Computed values

Within r2SCAN meta-GGA, the (Al_Si–Vac_Si) defect complex in 4H-SiC [P6₃mc] (one Si(h) and one Si(k) site, total magnetic moment 1 μB in charge state 0 and 2 μB in charge state -1, metastable configuration for charge 0) (remark: the same atoms are lower as another defect; may be a broken-symmetry spin state; the spin is unsure; the pair isn't bound at some charges; such values missed their lab check) is found to have a Franck–Condon relaxation energy in charge state 0 after a vertical transition from charge state -1 of 0.16 eV, a Huang-Rhys parameter for charge state 0, from the relaxed geometry of charge state -1 of 2.4, a ħω_eff, charge state q = 0, along the 0/-1 configuration coordinate of 43 meV, a Franck–Condon relaxation energy in charge state -1 after a vertical transition from charge state 0 of 0.18 eV, a Huang-Rhys parameter for charge state -1, from the relaxed geometry of charge state 0 of 2.7 and a ħω_eff, charge state q = -1, along the 0/-1 configuration coordinate of 49 meV.